Calculated properties

formula & system & method & magnetic moment per atom [μB/atom] \\
\hline
chromium telluride CrTe₂ & 2D slab, uniaxial ΔL/L0 = +4% along the in-plane direction orthogonal to a shortest lattice vector & DFT-PBE & 0.82 \\